DFT results

| compound | symmetry | system | method | remark | formation energy [eV per atom] | measured |
|---|---|---|---|---|---|---|
| Ti2Ge | I4/mcm | - | r²SCAN+SOC | doubtful: it includes the strain energy of another functional's geometry | -0.62 | - |
| Ni6AgAu | P4/mmm | spins ferromagnetic | optB86b-vdW | doubtful: it includes the strain energy of another functional's geometry | 0.15 | - |
| Ti2Pd5Cu | I4/mmm | - | GAM | - | -0.38 | - |
| Mg4In4Sn | Cm | - | DFT (r2SCAN) | - | -0.08 | - |
| GaAl3AsSb3 | P3m1 | - | DFT (PBEsol) | - | -0.13 | - |
| α-silver antimony disulfide | C2/c | initial space group C2/c | DFT (LDA) | - | -0.26 | AgSbS2 (phase not stated): formation enthalpy = -103 kJ/mol (298 K, EMF) |
| Zn6LaSc | P4/mmm | - | PET-OMAD-S (machine-learned potential) | - | -0.21 | - |
| Ca6CTeCl6 | P4/mmm | - | optB86b-vdW | - | -1.89 | - |
| RuPtP | F-43m | - | DFT (r2SCAN) | - | -0.53 | - |
| RbNaTa2O6 | Amm2 | - | r²SCAN+rVV10 | - | -2.93 | - |
| Ga6AlN3Sb4 | Imm2 | - | DFT (PBEsol) | - | 0.10 | - |
| Cd3SiS2F6 | P-3m1 | - | rev-vdW-DF2 | - | -2.01 | - |